Simulation summary

According to AK13, CdSnO3 [P21/m] has a one-third of the trace of the high-frequency dielectric tensor of 3.588 and a direction-averaged n(0) of 1.894.
At the r2SCAN meta-GGA level, tetragonal B2MgSe4 [I4/m] shows a one-third of the trace of the high-frequency dielectric tensor of 5.904 and a direction-averaged n(0) of 2.430.
At the GGA-PBEsol level, orthorhombic MoN3Y [Cmcm] (remark: doubtful) shows a one-third of the trace of the high-frequency dielectric tensor of 9.791 and a direction-averaged n(0) of 3.129.
According to r2SCAN+D4, monoclinic Ca2SeTe3Zn2 [Cm] has a one-third of the trace of the high-frequency dielectric tensor of 6.633 and a direction-averaged n(0) of 2.576.
According to r2SCAN+D3(BJ), tetragonal CdMg2Se4Zn [I-4] has a one-third of the trace of the high-frequency dielectric tensor of 5.178, a direction-averaged n(0) of 2.275 and a refractive index difference ne − no of 0.010.
At the r2SCAN meta-GGA level, monoclinic GeMg4S2Te3 [Cm] (constrained to the Mg4GeSe3S2 lattice) (remark: doubtful) shows a one-third of the trace of the high-frequency dielectric tensor of 17.50 and a direction-averaged n(0) of 4.184.
According to r2SCAN meta-GGA, orthorhombic CsI4Li2Rb [Imm2] ((100) plane strained biaxially by +2%, remaining dimensions unchanged) has a one-third of the trace of the high-frequency dielectric tensor of 2.849 and a direction-averaged n(0) of 1.688.
According to r2SCAN+D3(BJ)-ATM, InSbF6 [C2/m] (+0.75% shear strain between [100] and [010]) has a one-third of the trace of the high-frequency dielectric tensor of 2.594 and a direction-averaged n(0) of 1.611.
At the r2SCAN meta-GGA level, monoclinic AsP3Si2Sr2 [C2] shows a one-third of the trace of the high-frequency dielectric tensor of 8.706 and a direction-averaged n(0) of 2.950.
According to r2SCAN+D3(BJ), orthorhombic F7KY2 [Cmmm] has a one-third of the trace of the high-frequency dielectric tensor of 2.072 and a direction-averaged n(0) of 1.439.
At the r2SCAN meta-GGA level, CuTlGeS4 [I-4] (remark: doubtful) shows a one-third of the trace of the high-frequency dielectric tensor of 9.251 and a direction-averaged n(0) of 3.042.
At the GGA-PBEsol level, trigonal Br6ScSnTl [P312] shows a one-third of the trace of the high-frequency dielectric tensor of 4.692, a direction-averaged n(0) of 2.166 and a lowest Γ-point phonon frequency excluding acoustic modes (imaginary reported as negative) of -25.44 1/cm.
According to r2SCAN meta-GGA, monoclinic NaO3Zr [C2/m] has a one-third of the trace of the high-frequency dielectric tensor of 3.558 and a direction-averaged n(0) of 1.886.
At the DFT-LDA level, tetragonal LiS2Y [I-42d] shows a one-third of the trace of the high-frequency dielectric tensor of 4.432, a direction-averaged n(0) of 2.105 and a refractive index difference ne − no of 0.053.
At the r2SCAN+D3(BJ) level, monoclinic NaO5PZr [C2/c] shows a one-third of the trace of the high-frequency dielectric tensor of 3.165 and a direction-averaged n(0) of 1.779.
According to GGA-PBEsol, monoclinic CdCl8HgPdRb2 [Cm] has a one-third of the trace of the high-frequency dielectric tensor of 3.550 and a direction-averaged n(0) of 1.884.